r2SCAN+U predicts that AlVBO5 (space group P21/c) (remark: the magnetic order is undecided) has a net spin moment of 0.1 μ_B/atom.
r2SCAN+rVV10 predicts that ScCrTaO7 (space group P21) has a net spin moment of 0.0 μ_B/atom.
r²SCAN predicts that HfNi2N (space group P4/nmm) (remark: the magnetic order is undecided) has a net spin moment of 0.2 μ_B/atom.
r²SCAN predicts that KBaNbMoO6 (space group I4122) has a net spin moment of 0.0 μ_B/atom.
r2SCAN+rVV10 predicts that Sc2SnO5 (space group P-1) has a net spin moment of 0.0 μ_B/atom.
r2SCAN+rVV10 predicts that ordered In0.5Al0.5Te (space group I4/mcm) has a net spin moment of 0.0 μ_B/atom.
r²SCAN gives HfNi6Si (space group P4/mmm) a net spin moment of 0.0 μ_B/atom.
r2SCAN+U gives NiMnO3 (space group Pnna) a net spin moment of 0.0 μ_B/atom. Experimentally, NiMnO3 (ilmenite, R-3) has a saturation moment per atom of 0.14 μB (approximate, per formula unit).
r2SCAN+U+rVV10 predicts that Bi3NiO6 (space group P-1) has a net spin moment of 0.0 μ_B/atom.
r2SCAN+rVV10 predicts that GaHF4 (space group Imma) has a net spin moment of 0.0 μ_B/atom.
r²SCAN predicts that Cd2Sc2O5 (space group Imma) has a net spin moment of 0.0 μ_B/atom.
r²SCAN predicts that SrAg3GaSe4 (space group Fdd2) has a net spin moment of 0.0 μ_B/atom.
r²SCAN predicts that Rh5(BF4)F14 (space group P-1) has a net spin moment of 0.0 μ_B/atom.
r²SCAN predicts that Mo5N4 (space group P63/mmc) has a net spin moment of 0.0 μ_B/atom.
r²SCAN predicts that CsKCoH3 (space group Cmcm) has a net spin moment of 0.0 μ_B/atom.
r²SCAN predicts that Ru2Cu4Si (space group I4/mmm) has a net spin moment of 0.0 μ_B/atom.
r²SCAN gives WMn4B2 (space group Cmmm) (remark: the magnetic order is undecided) a net spin moment of 0.0 μ_B/atom.
r²SCAN predicts that Ti2CrMn (space group Fm-3m) has a net spin moment of 0.7 μ_B/atom.
r²SCAN predicts that MnFe2Sb3 (space group P63/mcm) has a net spin moment of 0.6 μ_B/atom.
r²SCAN gives MgPdCu (space group P3) a net spin moment of 0.0 μ_B/atom.
r²SCAN gives BiOsO4 (space group Cmcm) a net spin moment of 0.0 μ_B/atom.
r2SCAN+rVV10 gives NiSn2Te3 (space group P4/mmm) (remark: the magnetic order is undecided) a net spin moment of 0.0 μ_B/atom.
r²SCAN predicts that Ba2Co5P4 (space group C2/m) has a net spin moment of 0.0 μ_B/atom.
r²SCAN predicts that SrCa2BiN3 (space group Cmm2) (remark: the magnetic order is undecided) has a net spin moment of 0.0 μ_B/atom.
r2SCAN+rVV10 gives La2Zn3P4 (space group P21/m) a net spin moment of 0.0 μ_B/atom.
r²SCAN gives YFeAl (space group Pnma) a net spin moment of 0.0 μ_B/atom. Experimentally, YFeAl (MgZn2 type, P63/mmc) has a saturation moment per atom of 0.033 μB.
r²SCAN gives ZnRh2SiS6 (space group Imma) a net spin moment of 0.0 μ_B/atom.
r2SCAN+U+rVV10 predicts that CrO3 (space group Ama2) has a net spin moment of 0.0 μ_B/atom.
r2SCAN+rVV10 gives LiAlHO (space group P2/m) a net spin moment of 0.0 μ_B/atom.
r2SCAN+rVV10 predicts that U2SiO8·2H2O (space group Fddd) has a net spin moment of 0.0 μ_B/atom.
r2SCAN+U predicts that K2NiAlO4 (space group I-4) has a net spin moment of 0.4 μ_B/atom.
r²SCAN gives SrCaSc2O5 (space group P21) a net spin moment of 0.0 μ_B/atom.